Calculated properties

Formula  Space group  System  Functional  Height difference between the highest and lowest nuclei in the film [Å]  Minimum distance between any two atoms [Å]
δ-TiH2  Fm-3m  (111) surface, 23.0 Å film  PBE  22.17  1.894